DFT results

## Cs2OHAt [P21/m, no. 11]
DFT-HSE06 results
calculated band gap Eg: 3.90 eV

## Ti6MnAs2 [P-62m]
DFT-r2SCAN results
rigidity modulus: 76.2 GPa
modulus of elasticity: 191 GPa
negative ratio of transverse to axial strain: 0.26
ρ_calc: 5.74 g/cm³
bulk modulus −V(∂P/∂V): 127 GPa
universal anisotropy factor AU: 0.36

## ordered Cs0.5Rb1.5HgPb [Pm, no. 6]
DFT-r2SCAN results
6s-projected electron count per Pb site in the occupied bands: 1.8
mean energy of the filled lead 6s states measured from the valence band edge: -8.00 eV
6p-projected electron count per Pb site in the occupied bands: 3.7
mean energy of the filled lead 6p states measured from the valence band edge: -1.03 eV

## Ni13Sr18O42 [P1, no. 1]
DFT-HSE06 results
maximum absolute site-projected moment within Ni spheres: 2.02 μ_B
maximum absolute site-projected moment within O spheres: 0.20 μ_B

## Au2YLaGe2 [P3m1, no. 156]
DFT-r2SCAN results
5d-projected electron count per La site in the occupied bands: 2.1
EF-referenced center of mass of the occupied La 5d partial DOS: -3.07 eV
4f-projected electron count per La site in the occupied bands: 0.2
EF-referenced center of mass of the occupied La 4f partial DOS: -2.24 eV
4d-projected electron count per Y site in the occupied bands: 2.0
EF-referenced center of mass of the occupied Y 4d partial DOS: -3.40 eV

## Rh5Ca2GeSi2 [P4/mbm, no. 127]
DFT-r2SCAN results
distance between the nearest rhodium and silicon atoms: 2.38 Å
distance between the nearest rhodium and germanium atoms: 2.71 Å
distance between the nearest calcium and silicon atoms: 2.77 Å

## MgNi2Si2 [Cmcm]
DFT-r2SCAN results
ρ_calc: 4.71 g/cm³

## In2MgPo4 [I-42m, no. 121]
r2SCAN+rVV10 results
hole effective mass mh* in the (001) plane: 0.43 m_e
hole effective mass along c: 0.53 m_e

## Au9Zr [C2/m, no. 12]
DFT-r2SCAN results
average Bader charge of Zr: 1.89 e
average Bader charge of Au: -0.21 e

## Rh3Ba5 [P63/mcm, no. 193]
DFT-r2SCAN results
distance between the nearest barium and rhodium atoms: 3.00 Å

## V4Ge2C [Pbam]
DFT-r2SCAN results
stiffness matrix element C11: 347 GPa
stiffness matrix element C12: 136 GPa
stiffness matrix element C13: 164 GPa
stiffness matrix element C22: 334 GPa
stiffness matrix element C23: 82.5 GPa
stiffness matrix element C33: 266 GPa

## BaTe4O9 [C2/c]
DFT-r2SCAN results
stiffness matrix element C46: 1.8 GPa